Calculated properties

* Li2TiMoO6 [R3], Zn substituting for Li (6-fold site), 25% Zn: r²SCAN0 theoretical ε(lowest unoccupied) − ε(highest occupied) 0.000 eV
* Sn2GeSiO8 [No. 65], v(Sn)^{×} defect, simulation box of 24 atoms: PBE+D3 theoretical ε(lowest unoccupied) − ε(highest occupied) 0.000 eV
* 2H-AgAlO2, Hg(Al) defect, doped with 25% mercury and biaxially strained by +1% in the (0001) plane: GGA-PBEsol (remark: doubtful: the moment doesn't fit the electron count, so bands are partly filled on this k-mesh) theoretical ε(lowest unoccupied) − ε(highest occupied) 0.000 eV
* SnSi7 [No. 6], Si(Sn)^{×} defect, -1% biaxial strain in the (001) plane ({10-10} of the parent hexagonal lattice), 32-atom supercell: GFN1-xTB (tight binding) theoretical ε(lowest unoccupied) − ε(highest occupied) 0.000 eV
* Ga5AlAs6 [R3], neutral As-on-Ga antisite (site 3 of 3), 48-atom cell: PBE+D3(BJ) theoretical ε(lowest unoccupied) − ε(highest occupied) 0.030 eV
* AgCuS [No. 63], S(Ag)^{×} defect, simulation box of 24 atoms: HSEsol theoretical ε(lowest unoccupied) − ε(highest occupied) 0.000 eV
* Ge2SbAlTe5 [No. 156]: rVV10 theoretical ε(lowest unoccupied) − ε(highest occupied) 0.075 eV
* Al2NP [No. 160], v(N)^{×} defect, simulation box of 28 atoms: GGA-PBEsol (remark: doubtful: the moment doesn't fit the electron count, so bands are partly filled on this k-mesh) theoretical ε(lowest unoccupied) − ε(highest occupied) 0.000 eV
* MoRe2Se4 [No. 1], Ru(Re) defect (site 2 of 4), substituted fraction x = 1/8: HSE06 hybrid DFT theoretical ε(lowest unoccupied) − ε(highest occupied) 0.743 eV, net spin magnetisation per cell 1 μB, highest spin moment of any atom 0.581 μB
* In2Ga4Sb3As3 [No. 156], As(Sb)^{×} defect (site 2 of 3), simulation box of 36 atoms: GGA-PBE theoretical ε(lowest unoccupied) − ε(highest occupied) 0.000 eV
* HgZnSTe [No. 160]: PBE+D3 theoretical ε(lowest unoccupied) − ε(highest occupied) 0.000 eV
* Al6P3As2Sb [No. 156], Si(As) defect (site 2 of 2), 25% Si doping: GGA-PBE theoretical ε(lowest unoccupied) − ε(highest occupied) 0.000 eV
* GeSi7 [No. 38], Bi(Ge) defect, substituted fraction x = 1/4: WC theoretical ε(lowest unoccupied) − ε(highest occupied) 0.000 eV
* Zn2BVAs4 [No. 82], Si(B) defect, substituted fraction x = 1/4: DFT-LDA theoretical ε(lowest unoccupied) − ε(highest occupied) 0.000 eV
* In4GaAlN6 [No. 156], O(N) defect (site 4 of 6), substituted fraction x = 1/18: GGA-PBE theoretical ε(lowest unoccupied) − ε(highest occupied) 0.000 eV
* In2Al3Sb2As3 [No. 8], Sn(Sb) defect (next to 1 Al and 3 In), substituted fraction x = 1/6: r2SCAN meta-GGA (remark: doubtful: the moment doesn't fit the electron count, so bands are partly filled on this k-mesh) theoretical ε(lowest unoccupied) − ε(highest occupied) 0.000 eV